Computed values

Task: estimate the DFT-PBEsol result for RuTiCN in P63mc (on the lattice of RuCrCN).
Answer: DOS within ~0.2 eV of EF 0.434 states/eV per atom

Q: What does SCAN give for Si3C2Ge in P3m1, No. 156?
A: The DOS within ~0.2 eV of EF is 0.160 states/eV per atom.

Task: estimate the DFT (LDA) result for CoMnS in F-43m, No. 216.
Answer: DOS within ~0.2 eV of EF 0.613 states/eV per atom, mean Fermi velocity ⟨vF⟩ 2.511 10⁵ m/s, spin polarization near EF 99.89 %, G_VRH 21.39 GPa, modulus of elasticity (Hill average) 61.69 GPa and single-crystal elastic constant C11 208.9 GPa

Task: estimate the DFT-PBE result for SnNi2Hf2 in P4/mbm, No. 127 (+1.5% uniaxial strain along [100]).
Answer: DOS within ~0.2 eV of EF 0.436 states/eV per atom, ΔE vs. the undeformed cell 1.691 meV atom⁻¹ and stress along the uniaxial loading direction (positive for tension) 2.100 GPa

Q: What does DFT-PBEsol give for RuCaO2Te in P4/mmm, No. 123?
A: The DOS within ~0.2 eV of EF is 0.634 states/eV per atom.

Q: What does DFT-PBE give for CoMnSr2O6 in P4/mmm, No. 123?
A: The DOS within ~0.2 eV of EF is 0.538 states/eV per atom, the spin polarization near EF is 9.51 % and the maximum local spin moment is 2.370 Bohr magnetons.

Q: What does WC give for L12 NbZn3 in Pm-3m?
A: The DOS within ~0.2 eV of EF is 0.341 states/eV per atom and the mean Fermi velocity ⟨vF⟩ is 5.574 10⁵ m/s.

Q: What does PW91 give for TiZrHf2N4 in P2/m, No. 10?
A: The DOS within ~0.2 eV of EF is 0.358 states/eV per atom.

Task: estimate the vdW-DF result for AlPt2 in P-3m1, No. 164 (on the lattice of Ni2Al) (remark: doubtful: a control may not isolate what it is meant to, or may not be quite as described).
Answer: DOS within ~0.2 eV of EF 0.304 states/eV per atom

Q: What does DFT-PBEsol give for NiCo2Ir in R-3m, No. 166 (on the lattice of FeCo2Ni)?
A: The DOS within ~0.2 eV of EF is 1.403 states/eV per atom, the mean Fermi velocity ⟨vF⟩ is 2.892 10⁵ m/s, the spin polarization near EF is -26.19 % and the maximum local spin moment is 1.570 Bohr magnetons.

Q: What does DFT-PBE give for AlMn2CrN in P4/mmm, No. 123?
A: The DOS within ~0.2 eV of EF is 0.866 states/eV per atom, the spin polarization near EF is -7.09 % and the maximum local spin moment is 1.660 Bohr magnetons.

Q: What does DFT (LDA) give for PbGe in F-43m, No. 216 (-0.8% uniaxial strain along [111])?
A: The DOS within ~0.2 eV of EF is 0.163 states/eV per atom, the mean Fermi velocity ⟨vF⟩ is 8.369 10⁵ m/s, the ΔE vs. the undeformed cell is 0.496 meV atom⁻¹ and the stress along the uniaxial loading direction (positive for tension) is -0.622 GPa.

Q: What does DFT (LDA) give for IrWO4 in Cmmm, No. 65 (-0.8% uniaxial strain along [010])?
A: The DOS within ~0.2 eV of EF is 0.273 states/eV per atom, the ΔE vs. the undeformed cell is 1.198 meV atom⁻¹ and the stress along the uniaxial loading direction (positive for tension) is -3.416 GPa.

Task: estimate the WC result for CoPt3GeSi3 in Pm, No. 6 (-1.5% biaxial strain in the (001) plane).
Answer: DOS within ~0.2 eV of EF 0.292 states/eV per atom

Q: What does DFT-PBEsol give for TiMo3Ru4 in Cmmm?
A: The DOS within ~0.2 eV of EF is 0.625 states/eV per atom.

Task: estimate the DFT-r2SCAN result for AgPdRb2F6 in I4/mmm, No. 139 (-3% uniaxial strain along [001], other dimensions held).
Answer: DOS within ~0.2 eV of EF 0.327 states/eV per atom, ΔE vs. the undeformed cell 3.351 meV atom⁻¹ and stress along the uniaxial loading direction (positive for tension) -2.353 GPa

Q: What does DFT-PBE give for ZnPtTaTi in P4mm, No. 99?
A: The DOS within ~0.2 eV of EF is 0.968 states/eV per atom and the mean Fermi velocity ⟨vF⟩ is 3.529 10⁵ m/s.

Task: estimate the DFT-PBE result for Au2Cu2TeSe in Amm2, No. 38.
Answer: DOS within ~0.2 eV of EF 0.096 states/eV per atom

Q: What does DFT (LDA) give for Co4VTa in F-43m, No. 216 (-2.4% uniaxial strain along [001])?
A: The DOS within ~0.2 eV of EF is 1.750 states/eV per atom and the maximum local spin moment is 0.002 Bohr magnetons.

Task: estimate the DFT-PBE result for V2FeAu in P4/mmm.
Answer: DOS within ~0.2 eV of EF 1.367 states/eV per atom, mean Fermi velocity ⟨vF⟩ 2.472 10⁵ m/s, spin polarization near EF 16.90 % and maximum local spin moment 1.196 Bohr magnetons

Task: estimate the WC result for PdCoGeSi in Pm, No. 6.
Answer: DOS within ~0.2 eV of EF 0.378 states/eV per atom

Q: What does LDA (VWN) give for CuAgZr4 in C2/m, No. 12?
A: The DOS within ~0.2 eV of EF is 0.697 states/eV per atom.

Task: estimate the revTPSS result for Mo2Ti in Fmmm, No. 69.
Answer: DOS within ~0.2 eV of EF 1.046 states/eV per atom and mean Fermi velocity ⟨vF⟩ 4.505 10⁵ m/s

Task: estimate the DFT-r2SCAN result for V2Ti2GeSi in P4mm, No. 99 (on the lattice of Hf2V2GeSi).
Answer: DOS within ~0.2 eV of EF 0.591 states/eV per atom

Q: What does DFT (LDA) give for CuScO2 in P4/mmm?
A: The DOS within ~0.2 eV of EF is 0.283 states/eV per atom and the mean Fermi velocity ⟨vF⟩ is 5.288 10⁵ m/s.

Task: estimate the revPBE result for AgCo in P-3m1, No. 164.
Answer: DOS within ~0.2 eV of EF 0.594 states/eV per atom, mean Fermi velocity ⟨vF⟩ 4.803 10⁵ m/s, spin polarization near EF -49.28 % and maximum local spin moment 1.804 Bohr magnetons

Q: What does DFT-PBEsol give for SnRuSr2O6 in P4/mmm, No. 123 (at 5 GPa)?
A: The DOS within ~0.2 eV of EF is 0.397 states/eV per atom and the maximum local spin moment is 0.001 Bohr magnetons.

Q: What does DFT-r2SCAN give for half-Heusler SnAuHo (+3% biaxial strain in the (001) plane)?
A: The DOS within ~0.2 eV of EF is 1.718 states/eV per atom, the mean Fermi velocity ⟨vF⟩ is 1.072 10⁵ m/s, the spin polarization near EF is -84.72 % and the maximum local spin moment is 3.592 Bohr magnetons.

Q: What does DFT-PBEsol give for Ge3Si2C3 in P3m1, No. 156?
A: The DOS within ~0.2 eV of EF is 0.201 states/eV per atom.

Task: estimate the DFT-PBE result for Pd2LaSi2 in I4/mmm, No. 139.
Answer: DOS within ~0.2 eV of EF 0.519 states/eV per atom, directionally averaged bare plasma frequency 5.015 eV, bare in-plane plasma frequency ωp,ab 4.352 eV, ħω_p,c 6.130 eV, direction-averaged resistivity scaling figure of merit (ρ0λ) 12.28 10⁻¹⁶ Ω m² and ab-plane ρ × λ 15.66 10⁻¹⁶ Ω m²

Q: What does DFT-PBEsol give for HfSi2C2Sn in P3m1, No. 156?
A: The DOS within ~0.2 eV of EF is 0.402 states/eV per atom.

Task: estimate the DFT-PBE result for ZrCuInBi in P4/nmm (-2% biaxial strain in the (001) plane).
Answer: DOS within ~0.2 eV of EF 0.384 states/eV per atom and ΔE vs. the undeformed cell 9.084 meV atom⁻¹